{"formula": "β-Si3N4(0001) with 6.0 NH2/nm² and 6.0 NH/nm²", "case": "band of the N-H stretch of weakly hydrogen-bonded NH bonded to two Si (2 modes per cell) at the reacting site before the step N-H* + MoCl5 → N-MoCl4* + HCl, A_cell = 1.5 nm²", "xc": "DFT (PBEsol)", "remark": "not checked against measurements", "IIR per cell (E ⊥ surface) [km/mol]": 37}
{"formula": "dimerized Si(100)-(2×1) surface saturated with one H atom per dimer atom", "case": "(benzene)(1,3-cyclohexadiene)ruthenium adsorbed, 1.18 nm² supercell, gas pressure 10 Pa", "xc": "transition-state theory on optB88-vdW//r2SCAN+rVV10", "remark": "not checked against measurements", "log10 of the fractional coverage of physisorbed or chemisorbed intact molecules in equilibrium with the gas at 250 °C, not counting reactions": -7.0}
{"formula": "SiH2F⁺ formation from gaseous SiH2FBr⁺ by neutral loss of Br", "xc": "ωB97M-V//ωB97X-D3(BJ)", "remark": "not checked against measurements", "dissociation energy at 0 K [eV]": 1.30}
{"formula": "bare Ru(0001) slab", "case": "reaction RuO4 → RuO3* + O* at a full inhibitor layer of benzenethiol (bound by PhSH → C6H5* + S* + ½ H2; 1.9 per nm²), slab cell with a surface area of 1.57 nm²", "xc": "rev-vdW-DF2//r2SCAN+rVV10", "remark": "not checked against measurements; other bonds change too", "final-state energy with products adsorbed, relative to reactants at infinite separation [eV]": -4.16}
{"formula": "the gas-phase reaction TaO(OiPr)3 → Ta(O)H(OiPr)2 + Me2CO", "xc": "PBE0-D3(BJ)", "remark": "not checked against measurements; the saddle lies below the separated products", "one-step enthalpic barrier at 298 K [kJ/mol]": 186.2, "one-step activation entropy at 298 K and 1 bar [J/(mol K)]": 11}
{"formula": "TiN", "sg": "Fm-3m, #225", "case": "under uniaxial strain perpendicular to (110), in-plane lattice parameters fixed", "xc": "RPBE", "remark": "not checked against measurements; in r2SCAN an instability sets in before the peak", "ideal strength with lateral strains fixed at zero (first peak in true stress) [GPa]": 51.2, "ε_eng at peak tensile stress [%]": 30}
{"formula": "gaseous CH2I2", "case": "name: diiodomethane", "xc": "ωB97X-D3(BJ)", "distance from central C to ligand H [Å]": 1.083, "distance from central C to ligand I [Å]": 2.109, "angle subtended at C by two H atoms [degrees]": 111, "hydrogen–carbon–iodine angle [degrees]": 108, "angle subtended at C by two I atoms [degrees]": 113}
{"formula": "amorphous SiO2 with 4.1 OH/nm²", "case": "reaction O-H* + HfCp(NMe2)3 → O-Hf(C5H5)(NMe2)2* + HNMe2 (HfCp(NMe2)3 = (cyclopentadienyl)tris(dimethylamido)hafnium) at a full inhibitor layer of acetic acid (bound by AcOH + OH* → C2H3O2* + H2O; 3.4 per nm²), less one molecule per cell,, 1.45 nm² supercell, gas pressure 10 Pa", "xc": "transition-state theory on HSE06-D3(BJ)//r2SCAN+rVV10", "remark": "not checked against measurements; from a constrained structure, not a true saddle; one patch of a glass that a learned potential made; the slab has a lower form; with estimated vibrations", "Arrhenius parameter Ea for the rate constant from the adsorbed state at 250 °C [eV]": 0.73, "log10 k_fwd (k_fwd in s⁻¹, adsorbed reactant) at 250 °C": 3.2, "log10 of the rate constant of the reverse reaction in s⁻¹ at 250 °C": 1.4, "log10 of the reaction probability at 250 °C": -7.7}